Computed values

| compound | symmetry | system | theory | remark | result |
|---|---|---|---|---|---|
| 1T-vanadium disulfide | - | point defect Pb(V), on 1 of 9 sublattice sites | PBEsol+DMFT | - | largest lasting magnetic moment of any d shell in the paramagnetic regime 0.657 μ_B; largest instantaneous d-shell magnetic moment 1.932 μ_B |
| rhombohedral double perovskite Ba2BiTaO6 | - | point defect Y(Ta), on 1 of 4 sublattice sites | MACE-MPA-0 (machine-learned potential) | - | energy of substitution 1.84 eV |
| Nb3MoRu2 | P4/mmm | (110) surface, 4.5 Å film | PET-OMat-S (machine-learned potential) | - | E_surf 2.13 J m-2 |
| Ru2IrSi3 | P4/mmm | (101) surface, 11.2 Å film | mBEEF | doubtful: it includes the strain energy of another functional's geometry | E_surf 1.95 J m-2 |
| WPd12 | Im-3 | point defect V(Pd)[0], supercell of 26 atoms, under tungsten-rich conditions | DFT-HSE06 | doubtful: it includes the strain energy of another functional's geometry | formation energy 1.32 eV |
| TaCo2Al | Fm-3m | - | PET-OMat-S (machine-learned potential) | - | average volume per atom 13.1 Å^3/atom |
| (0 0 1)-oriented Fe2GeO5 surface | Cmcm | 14.2 Å thick film | DFT-r2SCAN | - | E_surf 1.16 J m-2 |
| (11-20)-oriented SrMgCu2Ga2 surface | P-3m1 | 8.5 Å thick film | DFT-r2SCAN | - | mean density of states in a window of roughly ±0.2 eV centred on E_F 0.381 states/eV per atom |
| (11-20)-oriented NiAuIn2 surface | P-3m1 | 4.2 Å thick film | r²SCAN+SOC | - | work function Φ 4.29 eV |
| Sr7In3O2 | P2/m | Ge substituting for In (next to 2 In and 10 Sr), 1 in 6 | MS-B86bl | - | mean density of states in a window of roughly ±0.4 eV centred on E_F 0.351 states/eV per atom |
| (1 0 1)-oriented Ta5Nb2 surface | I4/mmm | 9.7 Å thick film | DFT-PBEsol | - | work function Φ 3.83 eV |
| YSc2Zn | P4mm | point defect H(i)[0], 32-site supercell, all Δμ = 0 relative to the elemental phases | PET-OMAD-S (machine-learned potential) | - | formation energy -1.18 eV |
| Mn3CoSi | P2_13 | - | DFT-PBEsol | - | bulk modulus K 254 GPa |
| padmaite (PdBiSe) | - | point defect Sn(Pd), on 1 of 8 sublattice sites | DFT-r2SCAN | - | a-axis length 6.577 Å; doped-site bond distance d_avg, averaged over the 6 nearest neighbours 2.906 Å; relative change in volume per atom 3.729 % |
| (11-20)-oriented Ti2In surface | P6_3/mmc | 9.4 Å thick film | DFT-PBEsol | - | E_surf 1.67 J m-2 |
| SrNiGe2 | Cmcm | - | DFT-r2SCAN | - | formation energy from the elements -0.56 eV atom⁻¹ |